DFT results

K3Ca12Bi4Se3Br9 [Pm-3n] / r2SCAN with spin-orbit coupling / Rashba contribution to the spin texture at the conduction band edge (r2SCAN): 0.00 % / valley splitting at the valence band maximum (r2SCAN): 0.000 meV